β-TeO3 by HSE06 with spin-orbit coupling where it matters, at 300 K -> electron density-of-states effective mass (HSE06) 0.50 mₑ
InAlO3 in Pna21 by HSE06 with spin-orbit coupling where it matters, at 300 K -> electron density-of-states effective mass (HSE06) 0.31 mₑ
BaGa4O7 in P312, no. 149 by HSE06 with spin-orbit coupling where it matters, at 300 K -> electron density-of-states effective mass (HSE06) 0.32 mₑ
Ba2As2O7 in P-1, no. 2 by HSE06 with spin-orbit coupling where it matters, at 300 K -> electron density-of-states effective mass (HSE06) 0.48 mₑ
ilmenite ZnSnO3 by HSE06 with spin-orbit coupling where it matters, at 300 K -> electron density-of-states effective mass (HSE06) 0.24 mₑ
Nd4O5Te in P-3m1, no. 164 by HSE06 with spin-orbit coupling where it matters, at 300 K (remark: without spin-orbit coupling) -> electron density-of-states effective mass (HSE06) 1.03 mₑ
Ba2(SO4)2·H2O in P31, no. 144, carriers: electrons by HSE06 with spin-orbit coupling where it matters, at 300 K -> electron density-of-states effective mass (HSE06) 0.57 mₑ
CaNdAlO4 in P4/nmm, no. 129 by HSE06 with spin-orbit coupling where it matters, at 300 K (remark: without spin-orbit coupling) -> electron density-of-states effective mass (HSE06) 0.80 mₑ
Sr5(AsO4)3F apatite, carriers: electrons by HSE06 with spin-orbit coupling where it matters, at 300 K -> electron density-of-states effective mass (HSE06) 0.45 mₑ
SrSO4 in Cmcm by HSE06 with spin-orbit coupling where it matters, at 300 K -> electron density-of-states effective mass (HSE06) 0.51 mₑ
Mg4Sb2O9 in P-3c1, carriers: electrons by HSE06 with spin-orbit coupling where it matters, at 300 K -> electron density-of-states effective mass (HSE06) 0.36 mₑ
beta-AgGaO2 by HSE06 with spin-orbit coupling where it matters, at 300 K -> electron density-of-states effective mass (HSE06) 0.28 mₑ